{"compound": "aqueous conversion of [Sc(C5H7O2)(H2O)5]²⁺ (capped trigonal prismatic, singlet, ligand bound by 2 carbonyl O) to [Sc(C5H7O2)(H2O)6]²⁺ (square antiprismatic, singlet, ligand bound by 2 carbonyl O)", "system": "balanced by liquid water; ligand, in any protonation state: acetylacetonate", "method": "ωB97M-V/SMD//B3LYP-D4 with 12 explicit outer waters and a learned potential's vibrations", "remark": "not checked against measurements; unsure by about 10 kJ/mol", "Gibbs energy change under standard-state conditions at 25 °C [kJ mol⁻¹]": 7.0}
{"compound": "aqueous-phase substitution reaction [Au(H2O)2]⁺ + C3H4N2 → [Au(C3H4N2)(H2O)]⁺ + H2O", "system": "ligand, in any protonation state: pyrazole", "method": "PBE0-D3(BJ)/SMD//B3LYP-D4 with no outer waters", "remark": "the same calculation in ωB97M-V/SMD missed its lab check; the method's mean absolute error on like measurements is 8.8 log units", "binding constant expressed as log10 K at 25 °C": 12.4}